Calculated properties

## hexagonal AlN (P63mc) with S substituting for 2.78% of the N atoms (1.3×10²¹ cm⁻³), periodic neutral doping, host r2SCAN lattice, single mirror plane at the site, without spin-orbit coupling
LAK on r2SCAN geometries results
remark: not checked against measurements
theoretical ⟨E⟩ − E$_{v}$ of the majority-spin impurity band in the bandgap: 4.05 eV
theoretical bottom of the majority-spin impurity band in the band gap, measured from the valence band maximum: 3.91 eV
theoretical majority-spin in-gap impurity band maximum above the valence band edge: 4.12 eV
in-gap impurity band filling (majority spin): 100 %
weight of the majority-spin in-gap impurity states on the S site: 0.0 %
contribution from the neighbours of S to the impurity band in the band gap (majority spin): 21 %

## Ta$_{2}$AlC [P6$_{3}$/mmc], Mo diffusion via vacancies, Al-site substitutional–vacancy pair, vacancy also on the Al site
RPBE on r2SCAN geometries results
remark: the same calculation in r2SCAN missed its lab check; diffusion in real samples may be far faster
E$_{a}$ for diffusion, equilibrium c$_{v}$, vs. bulk Al: 4.02 eV

## MoP [P$\bar{6}$m2], Ag-for-P substitution, chemical potentials bounded by the elemental phases or spontaneous vacancy formation, competing compounds not considered
RPBE on r2SCAN geometries results
remark: not checked against measurements
heat of solution of bulk silver at the Mo-rich limit: 2.61 eV
heat of solution of bulk silver at the P-rich limit: 3.87 eV

## diamond cubic Si [Fd-3m], Sn on Si's site next to interstitial C, net spin 1 μB at charge +1 and 0 μB at charge 0
hybrid DFT (HSE06) results
remark: such values missed their lab check
emission bandwidth at 0 K for electron capture by a center of charge +1: 0.13 eV
emission FWHM at 0 K for hole capture in charge state 0: 0.13 eV

## monoclinic ZrO$_{2}$, Ca-for-Zr substitution next to F in an interstitial position, charge -3, atom: O with 3 Zr at 1.99 to 2.86 Å, 1 Ca at 2.35 Å, 1 F at 2.39 Å and 1 O at 2.43 Å, 2.3 Å from the defect
PBEsol ΔSCF on r2SCAN geometries results
remark: such values missed their lab check
ΔE$_{B}$(O 1s) relative to the same site in the perfect lattice: -1.20 eV
O 1s core-level binding energy shift relative to the average over O sites in the perfect crystal: -1.42 eV

## restructured surface of fluorine-containing amorphous SiO$_{2}$ following uptake of 5.5 HF per nm², reaction HF(g) → HF(surface, split or whole), lateral cell area of 1.45 nm²
rev-vdW-DF2//r2SCAN+rVV10 results
remark: not checked against measurements; a rebuilt layer, which a real surface needn't reach; one patch of a glass that a learned potential made
mean energy of reaction for raising the coverage from 4.1 per nm² to this value: -0.68 eV

## amorphous HfO2 and amorphous SiO2 between TiN(001) electrodes with 1.7 more O per nm², Ti atom (bonded to 5 N at 2.05 to 2.13 Å; 2.2 Å from the defect's centre; 4.2 Å into the electrode from the electrode's outer plane against the amorphous HfO2) at an N vacancy (4.2 Å into the electrode from the electrode's outer plane against the amorphous HfO2) in a stack
r2SCAN ΔSCF results
remark: atoms' shifts narrowly missed their lab check; one small model of the interface; the stack has a lower, rebuilt form
Ti 2p3/2 core-electron binding energy (CEBE) from the Fermi level, with one-line calibration to experiment: 454.89 eV
ΔBE of Ti 2p (reference: mean line inside the electrode, defect absent): -0.24 eV

## methyl-terminated OSG (SiCOH) with Me/Si ≈ 0.33 (Si$_{30}$C$_{10}$O$_{55}$H$_{30}$ cell), reaction Si-O + HBr → Si-Br + H-O of one molecule with one Si-O bond, scission of a representative 1.61 Å bond, with 4 O around the attacked silicon and 2 Si subtending 138° at the leaving oxygen
r2SCAN on r2SCAN+rVV10 geometries results
remark: the same calculation in r2SCAN+rVV10 missed its lab check on reaction energies; the glass is a bond-switching model
reaction energy ΔE referenced to the isolated molecule and the bare glass, negative if favorable: 1.55 eV

## gaseous FeH, name: iron monohydride
B2GP-PLYP-D3(BJ)//ωB97X-D3(BJ) results
remark: this method's mean absolute error is over its lab check's limit; spin-contaminated
EA (adiabatic): 0.86 eV

## diamond (C), O substitutional, net magnetization 0 μB (q = 0), 1 μB (q = -1)
DFT (r2SCAN) results
remark: the spin is unsure; may be a broken-symmetry spin state; such values missed their lab check
emission bandwidth at 0 K for electron capture by a center of charge 0: 0.16 eV
emission FWHM at 0 K for hole capture in charge state -1: 0.23 eV

## cubic ZnSe, Li-for-Zn substitution next to a Se vacancy defect, charge +1, C3v symmetry, atom: the defect's Li, with 3 Se as neighbours
DFT (r2SCAN) results
remark: the structure may be metastable in r2SCAN
highest local vibrational mode (LVM) frequency with only this atom allowed to move: 423 cm⁻¹
middle principal Einstein frequency of the atom with the rest of the lattice held fixed: 422 cm⁻¹
single-atom vibrational frequency in the softest direction with all other atoms frozen: 192 cm⁻¹

## decomposition of surface-bound PH$_{3}$ to surface-bound PH$_{2}$ and hydrogen adatom on Rh(100)
r2SCAN+rVV10//rev-vdW-DF2 results
remark: not checked against measurements
surface reaction energy ΔE, each adsorbate in its own cell: -1.06 eV

## a free-standing (001) film of 6 cation layers cut from antipolar orthorhombic (Pbca) ZrO2, indexed on a 10.1 × 5.3 × 5.1 Å cell, bare, doped with 1 La for Zr and 1 interstitial H per 53 Å² cell, dopants in the second cation layer
r2SCAN on r2SCAN+rVV10 geometries results
remark: the same calculation in r2SCAN+rVV10 missed its lab check; includes a rearrangement of a face with the dopants in the middle
energy change on moving La from the middle of the film to the given site (negative if favorable): -1.058 eV per La

## sphalerite-type CdTe, F in an interstitial position, in the lowest-lying minimum on its diffusion path
DFT-PBEsol results
remark: not checked against measurements
relaxation volume for q = -1, E$_{F}$ at the VBM: -3.0 Å³
relaxation volume ΔV$_{rel}$ of the -1 charge state, Fermi energy at the conduction band edge: -14.3 Å³

## pristine (111) facet of Ir, ordered monolayer of the carboxylic acid C12H24O2 (R-COOH → RCOO* + ½ H2, R = undecyl), packing density 4.49 molecules/nm², 2 per supercell
BEEF-vdW on rev-vdW-DF2 geometries results
remark: this kind of calculation missed its lab check; such changes were mostly too negative
Φ$_{coated}$ − Φ$_{uncoated}$: -1.85 eV

## interstitial N near the interface of SiO2 on Si3N4, 1.3 Å into the amorphous Si3N4 from interface 1, bonded to 1 N + 1 Si at charge +1, bonded to 1 N + 2 Si at charge -1
hybrid DFT (HSE06) results
remark: one site in one model
total spin moment in charge state +1: 0.00 μ_B
distance from the N atom to its nearest bonded neighbour, N, charge state +1: 1.230 angstrom
partial charge of the nitrogen atom from intrinsic atomic orbitals, charge state +1: -0.28 e